Computed values

PbPtF6 (space group R-3) / optB86b-vdW / volume 13.3 Å³/atom
Cd/Te co-doped GaSe (Cd: 10^17.3 cm⁻³, Te: 10^19.5 cm⁻³, growth temperature: 900 °C, anion share: 0.8) / VASP (PBEsol with hybrid band edges) / log10 of the holes per cm³ 15.69 / log10 of the compensating charge per cm³ 17.12 / log10 of the solubility per cm³ 18.27 / supersaturation -0.407 eV
CN/3C-SiC(111) (Si face, ε = −3%) / our DFT code (LDA) / grafting energy 0.285 eV per site / ionisation potential 10.6 eV / electron affinity 9.52 eV
+1.5%-strained H₂N–Si–Si–CH₃ dimer configuration / r2SCAN ΔSCF with a full core hole / Si 2p shift of the left atom 0.55 eV / Si 2p shift of the right atom 0.23 eV
NaAs₄O₆Cl (space group #191) / optB86b-vdW / density 3.65 g/cm³ / energy above competing phases 48 meV/atom
Mo₄ZnB₄ (molybdenum zinc boride) (space group #115) / r2SCAN / energy of formation -0.44 eV/atom
RuSb₂Te (space group #2) / HSE06 / computed band gap 0.57 eV; vs experimental value: RuSb2Te (skutterudite, Im-3): band gap 1.2 eV
Mg₂Ir₅B₂As (space group #127) / a learned potential, on slabs that it relaxed and DFT didn't / mean surface energy of the equilibrium shape, from slabs that a learned potential relaxed and DFT didn't 2.01 J/m² / share of the equilibrium shape on its main form of face, from slabs that a learned potential relaxed and DFT didn't 36 % / flatness of the equilibrium shape, from slabs that a learned potential relaxed and DFT didn't 1 / elongation of the equilibrium shape, from slabs that a learned potential relaxed and DFT didn't 1.08 / sphericity of the equilibrium shape, from slabs that a learned potential relaxed and DFT didn't 0.95
Li2PtSb (space group F-43m), (111) surface / r2SCAN / surface energy 0.59 J/m2
Ti-Os-Au compound Ti₂OsAu₂ (space group #139), (0 0 1) surface plane / r2SCAN+rVV10 / surface energy 1.96 J/m2
CuGeS₂ (space group #12) / r2SCAN / energy of formation -0.28 eV/atom
TaC electrode on a bilayer dielectric of 2.1-nm-thick HfO₂ and 0.5-nm-thick SiO₂ with 3 nitrogen atom(s) in the oxygen plane and 3 ruthenium atom(s) in the contact plane / PBE / work of separation 5.46 J/m²
HeAl₈ (space group #225), no spin / r2SCAN / density 2.61 g/cm³ / cohesive energy 2.78 eV/atom / states at Fermi level 0.321 per eV per atom
TiC/HfO₂ (1.8 nm)/SiO₂ (0.7 nm) stack with 3 N in the O plane, 4 Al in the contact plane and 2 B in the second plane / PBEsol rigid separation / work of separation 5.82 J/m²
ZnTe:As ([As] = 10^17.5 cm⁻³, growth temperature 920 °C, anion share 0.38) / VASP (PBEsol with hybrid band edges) (remark: in holes, at the solubility limit) / log10 of the doping limit per cm³ 19.26
LiMg6Zn2ScO10 (space group C2/m) / r2SCAN / energy above competing phases 29 meV/atom
Ca₂Sb (calcium antimonide) (space group #139), (1 1 0) surface plane / PBE / surface energy 0.55 J/m2
ScGeSbO₆ (space group #150) / NEVPT2 / energy of Cr³⁺'s ⁴T2 band 1.72 eV / energy of Cr³⁺'s ⁴T1(F) band 2.68 eV
Al₃₉Ga₈In₁N₄₈:O / VASP (PBEsol, Makov-Payne) / (+/−) depth -0.431 eV / optical ionisation energy 0.223 eV
Hf2MnInBi2 (space group P4/mmm) / r2SCAN / volume 25.4 Å³/atom
BaY₂Au₃Si₃ (barium yttrium gold silicide) (space group #187), (0001) surface plane / PBE / surface energy 0.79 J/m2
BaAlO(BO₃) (space group #56) / r2SCAN / volume 15.2 Å³/atom
HfNbS (hafnium niobium sulfide) (space group #129) / a learned potential, which relaxed it where DFT didn't / volume, as a learned potential alone relaxes it 17.68 Å³ per atom / formation energy, as a learned potential alone relaxes it -1.098 eV per atom / energy above rivals, as a learned potential alone relaxes it 73 meV per atom
Sb solute in Cu at T = 355 °C / PBEsol / solute-vacancy binding energy 0.471 eV / exchange barrier 0.455 eV